Rb2Li2TeSe (Imma) by GGA-PBEsol => average volume per atom 28.7 Å^3/atom
CuSn5 (Cmmm), at the lattice parameters of AgSn5 by PET-OMat-S (machine-learned potential) => frequency of the lowest Γ-point optical mode (negative values denote imaginary frequencies) -69.27 1/cm
HfCuIn (Immm) by GGA-PBEsol => N(E) within ~0.2 eV of EF 0.698 states/eV per atom, isotropically averaged Drude plasma energy 4.582 eV, ρ0λ averaged over transport directions 10.82 10⁻¹⁶ Ω m²
CsNa2RhCl6 (R-3), 6 GPa by r2SCAN meta-GGA => theoretical lowest direct band-gap energy E_dir 2.397 eV
Sc2TiAlC (P4/mmm) by MACE-MPA-0 (machine-learned potential) => Hill-averaged shear modulus GH 82.16 GPa, Young's modulus (Voigt–Reuss–Hill average) 196.1 GPa, elastic constant C11 199.7 GPa, elastic constant C12 40.38 GPa, elastic constant C13 61.59 GPa, elastic constant C33 242.3 GPa
Cu3Si (Cmmm) by r2SCAN meta-GGA (remark: doubtful) => b lattice parameter 6.791 Å, unit-cell parameter c 2.706 Å
SrAu2P (I-4m2) by PET-OMat-S (machine-learned potential) => elastic constant C44 16.83 GPa, νH 0.338
HfScNi4Si4 (Cmmm) by PET-OMAD-S (machine-learned potential) => isotropic aggregate VS 3.004 km/s, θD^el 422.1 K